DFT results

| Formula | Space group | Case | Theory | Remark | Result |
|---|---|---|---|---|---|
| tetragonal NbRu | - | - | DFT-PBEsol | - | DOS near E_F (about ±0.4 eV) 1.103 states/eV per atom |
| rhombohedral Y8GaSe4S3 | No. 166 | I atom occupying a Se lattice site (I(Se)) (site 2 of 2), 6.25% I doping | DFT-r2SCAN | - | DOS near E_F (about ±0.4 eV) 0.378 states/eV per atom |
| SnHfNb2S8 | P2/m | neutral S vacancy (next to 1 Nb and 2 Sn), 24-atom cell | rVV10 | - | DOS near E_F (about ±0.4 eV) 0.406 states/eV per atom |
| trigonal TiPtS4 | No. 164 | Ga atom occupying a Pt lattice site (Ga(Pt)), on 1 of 6 sublattice sites | rVV10 | - | DOS near E_F (about ±0.4 eV) 0.306 states/eV per atom |
| cubic Ba2WInO6 | No. 225 | neutral O vacancy (V(O)), 30 atoms per supercell | r²SCAN+D3(BJ)-ATM | - | DOS near E_F (about ±0.4 eV) 0.468 states/eV per atom |
| monoclinic ZrPt6Zn5 | No. 12 | neutral Pt vacancy (V(Pt)) (next to 4 Pt, 7 Zn and 1 Zr), 36 atoms per supercell | DFT-r2SCAN | - | DOS near E_F (about ±0.4 eV) 0.269 states/eV per atom |
| VSn3S4Se4 | P2/m | Te substituting for S (next to 3 Sn), 1 in 8 | r²SCAN+D3(BJ) | - | DOS near E_F (about ±0.4 eV) 0.291 states/eV per atom; spin polarization P close to the Fermi level 41.62 %; total magnetization of the cell 2.073 μB; maximum atom-resolved spin moment 1.365 μB |
| tetragonal LaCu6Si2 | No. 123 | neutral Si vacancy (V(Si)), 36 atoms per supercell | DFT-PBEsol | - | DOS near E_F (about ±0.4 eV) 0.382 states/eV per atom |
| WCr4Ga | F-43m | - | DFT (LDA) | - | DOS near E_F (about ±0.4 eV) 0.749 states/eV per atom |
| triclinic Fe3Pt2Ni2 | No. 2 | - | DFT (LDA) | - | DOS near E_F (about ±0.4 eV) 1.133 states/eV per atom; spin polarization P close to the Fermi level -28.83 %; maximum atom-resolved spin moment 2.709 μB |
| trigonal Ta2MoSe4Te2 | No. 156 | neutral Se vacancy (V(Se)) (site 1 of 4), 36 atoms per supercell | rVV10 | doubtful: the cells may differ in a second way, such as a distortion that only some of them made, so their differences needn't come from the stated change | DOS near E_F (about ±0.4 eV) 0.479 states/eV per atom |
| Nb2W2S7Se | P1 | neutral Se-on-S antisite (site 5 of 7), 24-atom cell | rVV10 | - | DOS near E_F (about ±0.4 eV) 0.515 states/eV per atom |
| tetragonal Y5Bi4Te | No. 87 | neutral Te-on-Y antisite (Te(Y)) (next to 4 Bi and 2 Te), 30 atoms per supercell | DFT (LDA) | doubtful | DOS near E_F (about ±0.4 eV) 0.309 states/eV per atom |
| trigonal Ti3Cr3CN5 | No. 156 | neutral N vacancy (V(N)) (site 4 of 5), 48 atoms per supercell | DFT-HSE06 | not the ground state | DOS near E_F (about ±0.4 eV) 0.164 states/eV per atom; spin polarization P close to the Fermi level -15.89 %; total magnetization of the cell 33.83 μB; maximum atom-resolved spin moment 2.658 μB |
| trigonal Y3Pd2Cu | No. 164 | Fe atom occupying a Pd lattice site (Fe(Pd)) (site 3 of 3), on 1 of 12 sublattice sites | DFT-PBEsol | - | DOS near E_F (about ±0.4 eV) 0.698 states/eV per atom; spin polarization P close to the Fermi level -2.67 %; total magnetization of the cell 0.526 μB; maximum atom-resolved spin moment 0.796 μB |
| tetragonal ordered Hf0.5Ti0.5CuGe2 | No. 99 | W atom occupying a Ti lattice site (W(Ti)), on 1 of 4 sublattice sites | MVS | - | DOS near E_F (about ±0.4 eV) 0.282 states/eV per atom |
| Sc3N2 | R-3m | S substituting for N, 1 in 14 | TM | - | DOS near E_F (about ±0.4 eV) 0.589 states/eV per atom |
| orthorhombic ScTiN | No. 62 | neutral Sc-on-Ti antisite (Sc(Ti)), 24 atoms per supercell | r²SCAN+rVV10 | - | DOS near E_F (about ±0.4 eV) 0.718 states/eV per atom |
| cubic MnFe2Si | No. 225 | Cr atom occupying a Mn lattice site (Cr(Mn)), on 1 of 8 sublattice sites | DFT-PBEsol | - | DOS near E_F (about ±0.4 eV) 0.870 states/eV per atom; spin polarization P close to the Fermi level 83.25 %; total magnetization of the cell 22.99 μB; maximum atom-resolved spin moment 2.450 μB |
| monoclinic SrNi11AuB6 | No. 8 | - | DFT-HSE06 | - | DOS near E_F (about ±0.4 eV) 0.331 states/eV per atom |
| tetragonal Ca2Ru2O7 | No. 141 | - | r²SCAN+rVV10 | - | DOS near E_F (about ±0.4 eV) 0.643 states/eV per atom |
| Lu5Ge3C | P63/mcm | - | DFT-HSE06 | - | DOS near E_F (about ±0.4 eV) 0.385 states/eV per atom |
| triclinic Pd8Si2S | No. 2 | - | BLYP | - | DOS near E_F (about ±0.4 eV) 0.408 states/eV per atom |
| tetragonal RhAl3 | No. 136 | neutral Rh-on-Al antisite (Rh(Al)) (8-fold site), 32 atoms per supercell | rev-vdW-DF2 | - | DOS near E_F (about ±0.4 eV) 0.232 states/eV per atom |
| tetragonal ordered Ru2ZnSn0.5Ge0.5 | No. 123 | neutral Zn vacancy (V(Zn)) (14-fold site), 32 atoms per supercell | DFT-r2SCAN | - | DOS near E_F (about ±0.4 eV) 0.968 states/eV per atom |
| rhombohedral Ca2Ir3Si | No. 166 | neutral Ir vacancy (V(Ir)), 24 atoms per supercell | vdW-DF | - | DOS near E_F (about ±0.4 eV) 0.546 states/eV per atom |
| monoclinic ZrTi2NiSi4 | No. 6 | neutral Zr vacancy (V(Zr)), 32 atoms per supercell | DFT-r2SCAN | - | DOS near E_F (about ±0.4 eV) 0.532 states/eV per atom |
| hexagonal LaScCu4 | No. 191 | - | DFT-PBEsol | - | DOS near E_F (about ±0.4 eV) 0.688 states/eV per atom |
| trigonal La3Co2In4 | No. 143 | neutral La vacancy (V(La)), 27 atoms per supercell | DFT (LDA) | - | DOS near E_F (about ±0.4 eV) 0.883 states/eV per atom; total magnetization of the cell 0.001 μB; maximum atom-resolved spin moment 0.002 μB |
| monoclinic ZrTa2C3 | No. 15 | neutral interstitial H (H(i)), 36 atoms per supercell | DFT-HSE06 | - | DOS near E_F (about ±0.4 eV) 0.225 states/eV per atom |
| orthorhombic CoNiSi | No. 62 | - | DFT-PBEsol | - | DOS near E_F (about ±0.4 eV) 0.786 states/eV per atom |
| Sn3Si7 | Imm2 | neutral Si vacancy (site 1 of 7), 30-atom cell | DFT-r2SCAN | - | DOS near E_F (about ±0.4 eV) 0.193 states/eV per atom |